r2SCAN+SOC predicts that hexagonal V4NiAuC2 (#187) has an orbital moment of Ni for a-axis magnetisation of 0.018 Bohr magnetons.